First-principles data

[r²SCAN+rVV10] otherwise clean GaN(11-20), reaction H2(g) + C2H5* → H* + C2H6(g) (exchange with a surface group; the molecule's H atom bonds to the surface group's C atom, and the rest of the molecule stays on the surface) at a surface Ga atom, a neighbouring N bears H, 1.14 nm² cell (remark: not checked against measurements): adsorption energy prior to reaction, negative for binding = -0.18 eV, reaction energy ΔE, separated reactants → separated products = 0.28 eV, overall reaction energy at the best site found, separated reactants to separated products = -0.28 eV, E_rxn with the gaseous product still adsorbed, relative to the separated reactants = -0.16 eV, product desorption energy = 0.44 eV
[rev-vdW-DF2//r²SCAN+rVV10] fluorinated α-Al2O3(0001), with 15.3 F per nm², ligand transfer F* + TiCl4 → Cl* + TiFCl3, which hands Cl to a top Al atom (originally bonded to 3 O and 3 F; already with 2 Cl in place of as many F), 1.37 nm² cell (remark: not checked against measurements): pre-reaction adsorption energy, negative for a bound state = -0.31 eV
[RPBE//r²SCAN+rVV10] bixbyite Y2O3(111) ALD starting surface with 3.1 bridging hydroxyls (OH) per nm², reaction O-H* + Y(MeCp)3 → O-Y(MeCp)2* + MeCpH (first ligand exchange), surface cell area 1.94 nm² (remark: not checked against measurements): adsorption energy prior to reaction, negative for binding = 0.46 eV, reaction energy ΔE, separated reactants → separated products = 0.23 eV, overall reaction energy at the best site found, separated reactants to separated products = -0.04 eV, E_rxn with the gaseous product still adsorbed, relative to the separated reactants = 0.70 eV, product desorption energy = -0.48 eV
[r²SCAN+rVV10] α-cristobalite SiO2(101) surface with 4.9 single silanol groups/nm², reaction O-AlMe(OiPr)* + NH2 → O-Al(OiPr)(CH2)* + NH3 (hydrogen abstraction by a radical; following O-H* + AlMe2(OiPr) → O-AlMe(OiPr)* + CH4; the grafted Al is bonded to one O and one OH of the surface), 1.63 nm² surface cell (remark: not checked against measurements): adsorption energy prior to reaction (negative values indicate binding) = -0.82 eV
[HSE06-D3(BJ)//r²SCAN+rVV10 with a ωB97M-V cluster correction] Si(100)(2×1) with two I atoms per dimer (one on each Si), etch step (*Si)2(*SiI)SiI + MeOH(g) → (*Si)2(*SiI)Si(OCH3) + HI(g) (MeOH replacing I), 1.18 nm² supercell (remark: not checked against measurements; includes the strain of a crowded layer): pre-reaction adsorption energy (negative = favorable) = -0.23 eV, overall reaction energy (isolated reactants to isolated products) = 0.16 eV
[rev-vdW-DF2//r²SCAN+rVV10] clean AlN(10-10), reaction MeOH → OMe* + H* (dissociative adsorption), surface cell area 0.93 nm² (remark: not checked against measurements): adsorption energy prior to reaction, negative for binding = -1.47 eV, energy of reaction, from isolated reactants to product = -2.90 eV
[HSE06-D3(BJ)//r²SCAN+rVV10] Ge(111), with one H on each top Ge atom, etch step (*Ge)GeBr3 + Br(g) → *Ge• + GeBr4(g) (Br• breaking the last Ge-Ge back bond; once the site has reacted with 2 HBr), 1.25 nm² cell (remark: not checked against measurements; without the halogen atom's spin-orbit coupling): pre-reaction adsorption energy, negative for a bound state = -0.35 eV, overall reaction energy, separated reactants to separated products = -1.18 eV
[RPBE//r²SCAN+rVV10] diamond(100)-(2×1), with one F on each dimer atom, etch step (*C)2(*CF)CF + HF(g) → (*C)2CF2 + *CHF (HF breaking the C-C dimer bond), 1.01 nm² cell (remark: not checked against measurements): pre-reaction adsorption energy (negative = favorable) = 0.04 eV, ΔE_rxn from isolated reactants to product = 6.58 eV